First-principles data

CuFe3O6 in Cm by r2SCAN -> maximum local magnetic moment 3.71 Bohr magnetons, spontaneous magnetization 0.33 T, energy gain of the FM state over the most stable alternative spin configuration -192 meV per magnetic atom
Ni1 S2 Ti1 in P-3m1 by r2SCAN -> maximum local magnetic moment 0.70 Bohr magnetons, spontaneous magnetization 0.03 T, absolute DOS spin polarization at E_F 52 %
Bi1 Eu3 Li3 Pb2 in P-6m2 by r2SCAN (remark: the magnetic order is undecided) -> maximum local magnetic moment 6.93 Bohr magnetons, spontaneous magnetization 0.99 T, absolute DOS spin polarization at E_F 87 %, energy gain of the FM state over the most stable alternative spin configuration 4 meV per magnetic atom
Mn1 Pd1 Te2 in P-3m1 by r2SCAN -> maximum local magnetic moment 4.12 Bohr magnetons, spontaneous magnetization 0.48 T, absolute DOS spin polarization at E_F 14 %, energy gain of the FM state over the most stable alternative spin configuration 33 meV per magnetic atom